First-principles data

* Pt$_{10}$CdIn (Cmmm), (001) in-plane biaxial strain of -0.8%: r²SCAN calculated band gap E$_{g}$ 0.00 eV
* L12 TiPt$_{3}$, under uniaxial strain of -1% in the [110] direction: GGA-PBEsol strain energy per atom 1.681 meV/atom, uniaxial stress (tension positive) -3.538 GPa
* Al2SiSe (R-3m): TM density of states within about 0.2 eV of the Fermi energy 0.299 states/eV per atom, average v$_{F}$ 9.105 10⁵ m/s
* Ag2ZnSiSSe3 (Cm), +2.4% biaxial strain in the (001) plane, other dimensions held: HSE06 calculated minimum direct band gap 1.790 eV
* In$_{4}$AlP$_{4}$Sb (Imm2): GGA-PBEsol (remark: without LO-TO splitting) highest optical phonon frequency at Γ 385 cm⁻¹
* BaCaAg$_{2}$As$_{2}$ (P$\bar{3}$m1), under uniaxial strain of +0.75% in the [11$\bar{2}$0] direction: r²SCAN strain energy per atom 0.428 meV/atom, uniaxial stress (tension positive) 0.767 GPa
* Sc2Hf5ZrN8 (I4/mmm), at 2 GPa: vdW-DF3-opt2 density of states within about 0.4 eV of the Fermi energy 0.286 states/eV per atom
* Co2Ni3 (I4/mmm): revTPSS density of states within about 0.2 eV of the Fermi energy 0.882 states/eV per atom, spin polarisation in the vicinity of the Fermi level -67.04 %, highest spin moment of any atom 1.731 μB
* Ag$_{2}$Ir$_{5}$ (I4/mmm): GGA-PBEsol (remark: without LO-TO splitting) highest optical phonon frequency at Γ 208 cm⁻¹
* ZnInPS (R3m): HSE06 ΔE$_{f}$ -0.58 eV/atom
* BaMgCu$_{2}$P$_{2}$ (P$\bar{3}$m1), (10$\bar{1}$0) in-plane biaxial strain of +3%: HSE06 density of states within about 0.2 eV of the Fermi energy 0.050 states/eV per atom
* LaYCu$_{2}$O$_{4}$ (P$\bar{3}$m1): WC C33 237.6 GPa, C44 8.74 GPa, Poisson's ratio (Hill) 0.395, longitudinal sound velocity v$_{l}$ (polycrystalline) 5.368 km/s, S-wave velocity of the polycrystalline material 2.233 km/s, Θ$_{D}$ (elastic) 295.0 K
* W$_{7}$Si (Fmmm): r²SCAN density of states within about 0.2 eV of the Fermi energy 0.428 states/eV per atom
* HfZr$_{2}$Pt$_{4}$As$_{4}$ (I$\bar{4}$2m): PET-OMAD-S (machine-learned potential) average volume per atom 20.4 Å3/atom
* Ti$_{3}$TaCN (Amm2): MACE-MPA-0 (machine-learned potential) frequency of the lowest Γ-point optical mode (negative values denote imaginary frequencies) 77.10 cm⁻¹
* Fe4CoGa5 (P4/mmm): LDA (VWN) density of states within about 0.2 eV of the Fermi energy 1.004 states/eV per atom, spin polarisation in the vicinity of the Fermi level -64.92 %, highest spin moment of any atom 0.706 μB
* SbInF$_{6}$ (R$\bar{3}$): RPA@r²SCAN ΔE$_{f}$ -2.43 eV/atom
* CaCdMg$_{4}$Cu$_{4}$ (P$\bar{1}$): HSE12s average volume per atom 19.9 Å3/atom
* KBa$_{2}$O$_{6}$I (R$\bar{3}$): GGA-PBEsol harmonic mean of the directional hole effective masses 2.276 m₀, median ħω of optical transitions 8.934 eV
* SnCo2SeS2 (C2/m): PBEsol+DMFT largest screened d-shell local moment in the paramagnetic phase 0.197 μB, instantaneous d-shell moment (maximum over sites) 1.355 μB, quasiparticle mass renormalization 1.334
* Pb$_{5}$S$_{2}$SeTe$_{2}$ (I4mm), under biaxial strain of +3% in the (110) plane, other dimensions fixed: r²SCAN CBM effective mass 0.72 m₀
* InSbS2 (R3m): LDA calculated band gap E$_{g}$ 0.50 eV
* strontium zirconium selenide (SrZrSe$_{3}$) (Pnma), under uniaxial strain of +1% in the [001] direction: r²SCAN CBM effective mass 0.60 m₀
* Ge$_{5}$Si$_{4}$C (Imm2), (001) in-plane biaxial strain of -3%: GFN1-xTB (tight binding) density of states within about 0.2 eV of the Fermi energy 0.126 states/eV per atom